Computed values

compound; space group; case; theory; remark; result; experimental value
ZnSiN2; R3m; at 3 GPa; PET-OMat-S (machine-learned potential); -; "directionally averaged lattice thermal conductivity κL at room temperature 46.34 W/m·K; lattice thermal conductivity perpendicular to the c axis at room temperature 50.38 W/m·K; lattice thermal conductivity parallel to c (300 K) 38.25 W/m·K; mean κ_lat of the monoisotopic crystal at room temperature 52.61 W/m·K"; -
NaSr₄B₃N₆; Im3̄m; -; r²SCAN; -; "directionally averaged lattice thermal conductivity κL at room temperature 4.025 W/m·K; mean κ_lat of the monoisotopic crystal at room temperature 4.035 W/m·K"; -
ordered Cd₀.₆Mg₀.₄S; I4̄m2; -; PET-OMAD-S (machine-learned potential); -; "directionally averaged lattice thermal conductivity κL at room temperature 8.088 W/m·K; lattice thermal conductivity perpendicular to the c axis at room temperature 9.434 W/m·K; mean κ_lat of the monoisotopic crystal at room temperature 8.280 W/m·K"; -
zinc-blende BeSe; -; -; PET-OMAD-S (machine-learned potential); -; "directionally averaged lattice thermal conductivity κL at room temperature 110.0 W/m·K; mean κ_lat of the monoisotopic crystal at room temperature 241.0 W/m·K"; -
InAlPSb; R3m; (0001) biaxial strain, ε = -1.2%; PET-MAD-S 1.6 (machine-learned potential); -; "directionally averaged lattice thermal conductivity κL at room temperature 13.08 W/m·K; lattice thermal conductivity perpendicular to the c axis at room temperature 14.46 W/m·K; lattice thermal conductivity parallel to c (300 K) 10.32 W/m·K; mean κ_lat of the monoisotopic crystal at room temperature 13.12 W/m·K"; -
BaSrTe2; R-3m; -; PET-MAD-S 1.6 (machine-learned potential); -; "directionally averaged lattice thermal conductivity κL at room temperature 5.912 W/m·K; lattice thermal conductivity perpendicular to the c axis at room temperature 5.726 W/m·K; lattice thermal conductivity parallel to c (300 K) 6.285 W/m·K; mean κ_lat of the monoisotopic crystal at room temperature 6.070 W/m·K"; -
ordered Sn₀.₁₂₅Si₀.₃₇₅Ge₀.₅; R3m; -; PET-MAD-S 1.6 (machine-learned potential); -; "directionally averaged lattice thermal conductivity κL at room temperature 30.68 W/m·K; lattice thermal conductivity perpendicular to the c axis at room temperature 38.93 W/m·K; lattice thermal conductivity parallel to c (300 K) 14.18 W/m·K; mean κ_lat of the monoisotopic crystal at room temperature 37.16 W/m·K"; -
ScCu₂GaO₄; P3̄m1; (0001) biaxial strain, ε = +1.5%; PET-OMat-S (machine-learned potential); -; "directionally averaged lattice thermal conductivity κL at room temperature 10.20 W/m·K; lattice thermal conductivity perpendicular to the c axis at room temperature 8.067 W/m·K; lattice thermal conductivity parallel to c (300 K) 14.46 W/m·K; mean κ_lat of the monoisotopic crystal at room temperature 10.36 W/m·K"; -
HfSn₃O₈; P2/m; -; PET-OMat-S (machine-learned potential); -; "directionally averaged lattice thermal conductivity κL at room temperature 21.26 W/m·K; mean κ_lat of the monoisotopic crystal at room temperature 21.85 W/m·K"; -
B3N2P; I-4m2; +0.75% biaxial strain in the (110) plane; r²SCAN; doubtful; "directionally averaged lattice thermal conductivity κL at room temperature 155.9 W/m·K; lattice thermal conductivity perpendicular to the c axis at room temperature 176.2 W/m·K; mean κ_lat of the monoisotopic crystal at room temperature 171.2 W/m·K"; -
LiCdSeI; R3m; -; r²SCAN; -; "directionally averaged lattice thermal conductivity κL at room temperature 2.954 W/m·K; lattice thermal conductivity perpendicular to the c axis at room temperature 3.436 W/m·K; lattice thermal conductivity parallel to c (300 K) 1.992 W/m·K; mean κ_lat of the monoisotopic crystal at room temperature 2.983 W/m·K"; -
trigonal Se; P3₁21; (101̄0) biaxial strain, ε = -3%; PET-OMat-S+D3(BJ) (machine-learned potential); -; "directionally averaged lattice thermal conductivity κL at room temperature 2.802 W/m·K; lattice thermal conductivity perpendicular to the c axis at room temperature 2.022 W/m·K; lattice thermal conductivity parallel to c (300 K) 4.361 W/m·K; mean κ_lat of the monoisotopic crystal at room temperature 2.849 W/m·K"; "unstrained Se (A8, P3121): thermal conductivity 4.52 W/(m K) (along c); unstrained Se (P3121): thermal conductivity 2.04 W/(m K) (300 K); unstrained Se (gray (trigonal), P3121): thermal conductivity 1.31 W/(m K) (in the basal plane, 298 K)"
PbGeSeTe; R3m; -; r²SCAN; doubtful; "directionally averaged lattice thermal conductivity κL at room temperature 1.004 W/m·K; lattice thermal conductivity parallel to c (300 K) 0.626 W/m·K; mean κ_lat of the monoisotopic crystal at room temperature 1.008 W/m·K"; -
ZnGa2GeN4; I-42m; +4.5% biaxial strain in the (001) plane; r²SCAN; -; "directionally averaged lattice thermal conductivity κL at room temperature 55.38 W/m·K; lattice thermal conductivity perpendicular to the c axis at room temperature 54.57 W/m·K; mean κ_lat of the monoisotopic crystal at room temperature 59.28 W/m·K"; -
Al₂B₃N₅; R3m; at p = 20 GPa; PET-OMat-S (machine-learned potential); -; "directionally averaged lattice thermal conductivity κL at room temperature 139.7 W/m·K; lattice thermal conductivity perpendicular to the c axis at room temperature 170.5 W/m·K; mean κ_lat of the monoisotopic crystal at room temperature 149.3 W/m·K"; -
Ca₂AuP; R3m; -; r²SCAN; doubtful; "directionally averaged lattice thermal conductivity κL at room temperature 1.688 W/m·K; lattice thermal conductivity parallel to c (300 K) 1.465 W/m·K"; -